Calculated properties

Compound, Symmetry, System, Theory, Result
Zn3S2Te, Imm2, -, r2SCAN+SOC, effective mass of electrons 0.16 mₑ
CrW, Imma, -, DFT (LDA), DOS within ~0.2 eV of EF 0.636 states/eV per atom; mean Fermi velocity ⟨vF⟩ 5.209 10⁵ m/s
zinc oxide, P3m1, "Cd substituting for Zn (site 6 of 6), substituted fraction x = 1/18", DFT-r2SCAN, cell parameter a 3.248 angstrom; lattice constant c 15.78 angstrom; avg. dopant–NN distance (4 neighbors) 2.165 angstrom; ΔV_atom/V_atom 1.819 %
Ga4IrPd3Y2, P-4m2, "Ag substituting for Ir, substituted fraction x = 1/4", DFT-HSE06, substitutional energy 1.27 eV
AlFeGe, P42/mmc, "Ga substituting for Al, 12.5% Ga substitution", HSE12, DOS within ~0.4 eV of EF 0.331 states/eV per atom
Al4C6Hf2Zr, R-3m, "neutral Zr vacancy, 52-atom supercell, referenced to the pure elements", DFT-r2SCAN, formation enthalpy 9.83 eV
Br2S2Zr, -, two-dimensional structure, DFT-HSE06, ionisation energy 6.83 eV
Ge2PdPt7Si6, Pm, "neutral Pt vacancy (site 3 of 7), 32-atom supercell", DFT-r2SCAN, average displacement of first-nearest-neighbor atoms away from the defect site -0.103 angstrom; maximum displacement of a host atom from its unrelaxed position 0.541 angstrom